Computed values

DFT-r2SCAN predicts that monoclinic AgRu(PO4)2 (space group C2/m) has a compression modulus of 52 GPa.
DFT-r2SCAN gives TaNbNiPt (space group P4mm) a V/N of 15.6 Å3/atom.
DFT-r2SCAN predicts that cubic ScNiRhZn (space group F-43m) has a per-atom electron population of the occupied Sc(3d) states of 2.0, a barycentre of the filled part of the Sc 3d band referenced to the Fermi energy of -2.77 eV, a per-atom electron population of the occupied Ni(3d) states of 8.9, a barycentre of the filled part of the Ni 3d band referenced to the Fermi energy of -2.11 eV, a per-atom electron population of the occupied Rh(4d) states of 8.6 and a barycentre of the filled part of the Rh 4d band referenced to the Fermi energy of -2.85 eV.
DFT-r2SCAN predicts that hexagonal La5AgPb3 (space group P6_3/mcm) has a nearest-neighbour La–Ag distance of 3.21 Å, a nearest-neighbour La–Pb distance of 3.32 Å and a nearest-neighbour La–La distance of 3.49 Å.